Computed values

At the DFT-r2SCAN level, the (110) surface plane of iron aluminum silicide Fe₂AlSi (P4/mmm) (t_film = 7.9 Å) shows a surface energy per unit area of 1.95 J/m2. At the DFT-PBEsol level, C on the N site (site 3 of 8) in hafnium zirconium vanadium nitride Hf₃Zr₂V₃N₈ (R3m) (4.17% C doping) (remark: doubtful: the cells may differ in a second way, such as a distortion that only some of them made, so their differences needn't come from the stated change) shows an electronic DOS in a window of about ±0.4 eV centered on the Fermi energy of 0.429 states/eV per atom, a DOS spin polarization near EF of 15.59 %, a net spin magnetisation per cell of 2.044 Bohr magnetons and a largest local spin magnetic moment μ_spin of 0.944 Bohr magnetons.